reaction Ti(CH3)2Cp2(g) + 4 SiH2I2(g) → TiSi(s) + SiI4(g) + 6 C2H4(g) + 2 SiI2(g)
functional: optB88-vdW//rev-vdW-DF2
remark: this method missed its lab check, putting depositions too far uphill
reaction energy without zero-point or thermal corrections: 3.50 eV
reaction Gibbs energy at 200 °C with all gaseous species at partial pressures of 1 bar: 0.71 eV
reaction Gibbs energy at 300 °C with all gaseous species at partial pressures of 1 bar: 0.08 eV
reaction Gibbs energy at 400 °C with all gaseous species at partial pressures of 1 bar: -0.54 eV

reaction N2H4* → 2 NH2* on Ru(0001) precovered with 1.9 (MeCp) per nm², cell cross-section 1.59 nm^2
functional: r2SCAN+rVV10//rev-vdW-DF2
remark: the same calculation in rev-vdW-DF2 missed its lab check on clean surfaces' barriers
barrier height from the adsorbed reactant to the transition state: 0.37 eV
ETS − E(separately adsorbed products): 2.41 eV